crystal, space group, theory, result
Y₃In, Immm, r²SCAN, calculated Eg 0.0 eV
LaNiZn₂Al, Imm2, r²SCAN, La 5d partial density of states at the Fermi level per eV per La atom 1.16; La 4f partial density of states at the Fermi level per eV per La atom 0.12; Ni 3d partial density of states at the Fermi level per eV per Ni atom 0.69; Zn 3d partial density of states at the Fermi level per eV per Zn atom 0.015; Al 3p partial density of states at the Fermi level per eV per Al atom 0.77